r2SCAN+rVV10 predicts that Ga₃GeTe₂ (space group R3m, rhombohedral) has a B_0 of 34 GPa.

DFT-r2SCAN gives defect chalcopyrite CoGa₂S₄ a B_0 of 51 GPa.

DFT-r2SCAN gives Fe2Ga3N5 (space group Imm2) a B_0 of 185 GPa.

DFT-PBEsol predicts that PdScO₂ (space group R3̄m, rhombohedral) has a B_0 of 158 GPa.

r2SCAN+rVV10 gives Bi₅O₅ICl₄ (space group P4/ncc, tetragonal) a B_0 of 37 GPa.

DFT-r2SCAN gives CoSbTe (space group Pca2₁, orthorhombic) a B_0 of 100 GPa.

DFT-r2SCAN gives OsGaAl (space group Fdd2, orthorhombic) a B_0 of 206 GPa.

DFT-r2SCAN gives Ge₄NbWN₈ (space group Pmma, orthorhombic) a B_0 of 105 GPa.

DFT-r2SCAN predicts that Ni5CuZn3 (space group I4mm) has a B_0 of 179 GPa.

r2SCAN+U gives (H₃O)Mn₇FeO₁₆ (space group P1, triclinic) a B_0 of 143 GPa.

DFT-r2SCAN predicts that Cs₃CuO₃ (space group P1̄, triclinic) has a B_0 of 30 GPa.

Experimentally, BiVO4 (C2/c) has a bulk modulus of 150 GPa. r2SCAN+D4 gives tetragonal zircon BiVO₄ (space group I4₁/amd, tetragonal) a B_0 of 128 GPa.

r2SCAN+rVV10 predicts that Mg(XeF₂)₂(AsF₆)₂ (space group Pbam, orthorhombic) has a B_0 of 16 GPa.

DFT-r2SCAN gives ThSi2 (space group P6/mmm) a B_0 of 114 GPa.

DFT-r2SCAN predicts that MnFeB₆ (space group Cm, monoclinic) has a B_0 of 259 GPa.

DFT-r2SCAN gives Ir₃Ge₇ (space group Im3̄m, cubic) a B_0 of 163 GPa.